Calculated properties

Calculations on the protonolysis reaction SiH$_4$(g) + HCl(g) → SiH$_3$Cl(g) + H$_2$(g) with ωB97M-V//ωB97X-D3(BJ) yield a Δ$_r$H(298 K) of -74.5 kJ/mol, a reaction Gibbs free energy (T = 100 °C, p = 1 bar) of -70.8 kJ/mol, a reaction Gibbs free energy (T = 200 °C, p = 1 bar) of -70.1 kJ/mol, a reaction Gibbs free energy (T = 300 °C, p = 1 bar) of -69.6 kJ/mol and a reaction Gibbs free energy (T = 400 °C, p = 1 bar) of -69.2 kJ/mol.

With r2SCAN+rVV10, we obtain for initially bare Cu(100), after adsorbing 3.9 Br per nm² (1.01 nm² cell) a total number of ruptured back bonds in the cell of 0.0.